Computed values

We ran r²SCAN+rVV10 on Zr(NMe2)4 adsorbed on β-Si3N4(0001) with 6.0 F and 6.0 NH per nm² (molecular adsorption, coverage 0.67 nm⁻²) (remark: at best metastable, as a reacted form is lower in r2SCAN+rVV10) and found that its minimum non-bonding separation of adsorbate Zr from surface N is 3.58 Å, its largest change in d(Zr–N) from the free to the adsorbed molecule is 0.030 Å and its largest change in d(C–N) from the free to the adsorbed molecule is 0.011 Å.